Computed values

HSE06 on r2SCAN geometries predicts that an In atom (neighbours O at 2.03, 2.06, 2.09 and 2.14 Å; nearest metal Zn at 3.19 Å; 5.13 Å from the defect) at an O vacancy (charge +1; the missing O was bonded to 4 Zn; nearest metals Zn at 1.9 Å, Zn at 2.0 Å, Zn at 2.3 Å, Zn at 2.5 Å and Zn at 2.6 Å) in amorphous 1:3:6 indium-gallium-zinc oxide (remark: a learned potential made the glass; it may ionize in a larger cell; this form is never the stable one in HSE06) has a s-orbital spin population in the atom's PAW sphere of 0.005 electrons, a l = 1 projected spin population in the atom's PAW augmentation sphere of 0.001 electrons and a local d spin magnetization in the PAW sphere of 0.000 electrons.

LAK on r2SCAN geometries predicts that a Zn atom (neighbours O at 1.96, 1.96, 1.99 and 2.07 Å; nearest metal Ga at 3.00 Å; 4.67 Å from the defect) at an O vacancy (charge +1; the missing O was bonded to 1 In and 2 Ga; nearest metals Ga at 1.8 Å, Ga at 2.3 Å, In at 3.3 Å, In at 3.3 Å and Ga at 3.5 Å) in amorphous In-Ga-Zn oxide (In:Ga:Zn = 1:2:1) (remark: a learned potential made the glass; this form is never the stable one in HSE06) has a s-orbital spin population in the atom's PAW sphere of 0.005 electrons, a l = 1 projected spin population in the atom's PAW augmentation sphere of 0.003 electrons and a local d spin magnetization in the PAW sphere of 0.001 electrons.

LAK on r2SCAN geometries predicts that a Ga atom (neighbours O at 1.84, 1.88 and 1.89 Å; H at 1.86 Å; nearest metal Ga at 2.67 Å; 1.53 Å from the defect) at an O vacancy holding one H (charge 0; as H on metal; the missing O was bonded to 3 Ga; nearest metals Ga at 1.5 Å, Ga at 1.8 Å, Ga at 2.1 Å, Ga at 3.2 Å and Ga at 3.7 Å) in amorphous GaZnO_x (Ga/Zn = 5/1) (remark: a learned potential made the glass; this form is never the stable one in HSE06) has a s-orbital spin population in the atom's PAW sphere of 0.034 electrons, a l = 1 projected spin population in the atom's PAW augmentation sphere of 0.046 electrons and a local d spin magnetization in the PAW sphere of 0.018 electrons.

LAK on r2SCAN geometries gives an O atom (neighbours Ga at 2.07 Å (which has 5 O), In at 2.16 Å (6 O), In at 2.16 Å (6 O), In at 2.19 Å (4 O); 2.85 Å from the defect) at an O vacancy (charge +1; the missing O was bonded to 1 In and 2 Zn; nearest metals Zn at 1.7 Å, In at 1.9 Å, Zn at 2.3 Å, In at 3.3 Å and Zn at 3.3 Å) in amorphous InGaZnO<sub>4</sub> cooled from the melt at 270 K/ps (remark: a learned potential made the glass; it may ionize in a larger cell; this form is never the stable one in HSE06) a s-orbital spin population in the atom's PAW sphere of 0.007 electrons and a l = 1 projected spin population in the atom's PAW augmentation sphere of 0.047 electrons.

LAK on r2SCAN geometries predicts that an O atom (neighbours Ga at 1.87 Å (which has 4 O), Ga at 2.00 Å (4 O), In at 2.32 Å (6 O), In at 2.39 Å (5 O); 2.94 Å from the defect) at an O vacancy (charge +1; the missing O was bonded to 1 In and 2 Ga; nearest metals In at 2.0 Å, Ga at 2.0 Å, Ga at 3.1 Å, Ga at 3.1 Å and Ga at 3.5 Å) in amorphous InGaO_x (In/Ga = 1/5) (remark: a learned potential made the glass; this form is never the stable one in HSE06) has a s-orbital spin population in the atom's PAW sphere of 0.010 electrons and a l = 1 projected spin population in the atom's PAW augmentation sphere of 0.054 electrons.

DFT-r2SCAN predicts that a Ga atom (neighbours O at 1.82, 1.83, 1.87 and 1.91 Å; nearest metal Zn at 3.02 Å; 5.03 Å from the defect) at an O vacancy (charge +1; the missing O was bonded to 1 Ga and 2 Zn; nearest metals Ga at 1.7 Å, Zn at 1.9 Å, Zn at 2.3 Å, Ga at 3.0 Å and Ga at 3.5 Å) in amorphous Ga-Zn oxide (Ga:Zn = 1:2) (remark: a learned potential made the glass; this form is never the stable one in HSE06) has a s-orbital spin population in the atom's PAW sphere of 0.002 electrons, a l = 1 projected spin population in the atom's PAW augmentation sphere of 0.002 electrons and a local d spin magnetization in the PAW sphere of 0.001 electrons.

HSE06 on r2SCAN geometries predicts that an In atom (neighbours O at 2.08, 2.16, 2.20, 2.25, 2.26 and 2.30 Å; nearest metal In at 3.09 Å; 4.39 Å from the defect) at an O vacancy holding two H (charge +1; as H2; the missing O was bonded to 2 In, 1 Ga and 1 Zn; nearest metals Ga at 2.0 Å, Zn at 2.6 Å, In at 2.8 Å, In at 3.1 Å and In at 3.6 Å) in amorphous 3:2:1 indium-gallium-zinc oxide (remark: a learned potential made the glass; it may ionize in a larger cell; this form is never the stable one in HSE06) has a s-orbital spin population in the atom's PAW sphere of 0.002 electrons, a l = 1 projected spin population in the atom's PAW augmentation sphere of 0.001 electrons and a local d spin magnetization in the PAW sphere of 0.001 electrons.

LAK on r2SCAN geometries gives an In atom (neighbours O at 2.05, 2.12, 2.17 and 2.20 Å; nearest metal Zn at 2.93 Å; 2.05 Å from the defect) at an O vacancy (charge +1; the missing O was bonded to 1 In and 2 Zn; nearest metals Zn at 1.9 Å, Zn at 1.9 Å, In at 2.1 Å, Zn at 3.3 Å and Zn at 3.4 Å) in amorphous InZnO_x (In/Zn = 1/2) (remark: a learned potential made the glass; this form is never the stable one in HSE06) a s-orbital spin population in the atom's PAW sphere of 0.020 electrons, a l = 1 projected spin population in the atom's PAW augmentation sphere of 0.023 electrons and a local d spin magnetization in the PAW sphere of 0.012 electrons.

DFT-r2SCAN gives a Zn atom (neighbours O at 1.92, 1.94, 1.96 and 2.02 Å; nearest metal Ga at 2.70 Å; 2.36 Å from the defect) at interstitial H (charge 0; as H on metal; nearest metals Zn at 1.7 Å, Zn at 1.7 Å, Zn at 2.4 Å, Ga at 3.0 Å and Ga at 3.3 Å) in amorphous GaZnO_x (Ga/Zn = 1/5) (remark: a learned potential made the glass; this form is never the stable one in HSE06) a s-orbital spin population in the atom's PAW sphere of -0.002 electrons, a l = 1 projected spin population in the atom's PAW augmentation sphere of -0.002 electrons and a local d spin magnetization in the PAW sphere of 0.002 electrons.

LAK on r2SCAN geometries gives an In atom (neighbours O at 2.02, 2.11, 2.17, 2.17 and 2.39 Å; nearest metal In at 3.14 Å; 4.36 Å from the defect) at an O vacancy holding one H (charge 0; as H on metal; the missing O was bonded to 3 In and 1 Zn; nearest metals Ga at 1.7 Å, In at 1.8 Å, In at 2.3 Å, Zn at 2.9 Å and In at 3.6 Å) in amorphous 2:1:1 indium-gallium-zinc oxide (remark: a learned potential made the glass; this form is never the stable one in HSE06) a s-orbital spin population in the atom's PAW sphere of 0.004 electrons, a l = 1 projected spin population in the atom's PAW augmentation sphere of 0.001 electrons and a local d spin magnetization in the PAW sphere of 0.000 electrons.

LAK on r2SCAN geometries gives an O atom (neighbours Ga at 1.85 Å (which has 3 O), In at 2.26 Å (6 O), In at 2.35 Å (6 O), In at 2.51 Å (7 O); 3.23 Å from the defect) at an O vacancy (charge +1; the missing O was bonded to 3 In and 1 Ga; nearest metals In at 1.9 Å, Ga at 2.0 Å, In at 2.7 Å, In at 2.7 Å and In at 3.6 Å) in amorphous 3:1:1 indium-gallium-zinc oxide (remark: a learned potential made the glass; this form is never the stable one in HSE06) a s-orbital spin population in the atom's PAW sphere of 0.003 electrons and a l = 1 projected spin population in the atom's PAW augmentation sphere of 0.044 electrons.

LAK on r2SCAN geometries gives an O atom (neighbours Ga at 1.80 Å (which has 3 O), Ga at 1.87 Å (4 O), Ga at 2.05 Å (5 O); 5.49 Å from the defect) at an O vacancy holding one H (charge 0; as H on metal; the missing O was bonded to 2 Ga and 1 Zn; nearest metals Zn at 1.6 Å, Ga at 1.9 Å, Ga at 2.2 Å, Zn at 3.3 Å and Zn at 3.6 Å) in amorphous GaZnO_x (Ga/Zn = 2/1) (remark: a learned potential made the glass; this form is never the stable one in HSE06) a s-orbital spin population in the atom's PAW sphere of 0.005 electrons and a l = 1 projected spin population in the atom's PAW augmentation sphere of 0.064 electrons.

HSE06 on r2SCAN geometries predicts that an In atom (neighbours O at 2.07, 2.16, 2.18, 2.23 and 2.27 Å; nearest metal In at 3.19 Å; 2.17 Å from the defect) at an O vacancy (charge +1; the missing O was bonded to 4 In; nearest metals In at 2.2 Å, In at 2.2 Å, In at 2.3 Å, In at 2.7 Å and In at 3.8 Å) in amorphous 4:1:1 indium-gallium-zinc oxide (remark: a learned potential made the glass; it may ionize in a larger cell; this form is never the stable one in HSE06) has a s-orbital spin population in the atom's PAW sphere of 0.030 electrons, a l = 1 projected spin population in the atom's PAW augmentation sphere of 0.016 electrons and a local d spin magnetization in the PAW sphere of 0.004 electrons.

DFT-r2SCAN gives a Zn atom (neighbours O at 1.97, 2.00, 2.09, 2.10 and 2.12 Å; nearest metal Ga at 2.88 Å; 4.78 Å from the defect) at an O vacancy (charge +1; the missing O was bonded to 2 Ga and 1 Zn; nearest metals Ga at 1.9 Å, Zn at 2.2 Å, Ga at 2.9 Å, Ga at 3.0 Å and Ga at 3.6 Å) in amorphous GaZnO_x (Ga/Zn = 1/1) (remark: a learned potential made the glass; this form is never the stable one in HSE06) a s-orbital spin population in the atom's PAW sphere of 0.002 electrons, a l = 1 projected spin population in the atom's PAW augmentation sphere of 0.002 electrons and a local d spin magnetization in the PAW sphere of 0.010 electrons.

DFT-r2SCAN predicts that an O atom (neighbours Ga at 1.84 Å (which has 4 O), Ga at 1.91 Å (5 O), Ga at 1.96 Å (3 O); 3.28 Å from the defect) at an O vacancy (charge +1; the missing O was bonded to 3 Ga; nearest metals Ga at 1.7 Å, Ga at 2.5 Å, Ga at 2.6 Å, Ga at 3.6 Å and Ga at 3.6 Å) in Ga<sub>2</sub>O<sub>3</sub> with an amorphous structure (remark: a learned potential made the glass; this form is never the stable one in HSE06) has a s-orbital spin population in the atom's PAW sphere of 0.009 electrons and a l = 1 projected spin population in the atom's PAW augmentation sphere of 0.046 electrons.

DFT-r2SCAN predicts that a Ga atom (neighbours O at 1.82, 1.87, 1.90 and 1.90 Å; nearest metal Ga at 2.99 Å; 5.39 Å from the defect) at an O vacancy holding one H (charge 0; as H on metal; the missing O was bonded to 1 In and 3 Ga; nearest metals Ga at 2.1 Å, In at 2.1 Å, Ga at 2.3 Å, Ga at 2.4 Å and Ga at 3.3 Å) in amorphous InGaO_x (In/Ga = 1/2) (remark: a learned potential made the glass; this form is never the stable one in HSE06) has a s-orbital spin population in the atom's PAW sphere of 0.004 electrons, a l = 1 projected spin population in the atom's PAW augmentation sphere of 0.004 electrons and a local d spin magnetization in the PAW sphere of 0.001 electrons.